DFT results

Zn on Ru's site in amorphous Ru50Ti50, mean over sites; RPBE on r²SCAN geometries (remark: the same calculation in r2SCAN missed its lab check; a learned potential made the glass; sites were chosen for an easy hop of the host's atom); Q − Q_self for the vacancy hop, with Ru as the self-diffusing atom (barrier difference less binding): -0.18 eV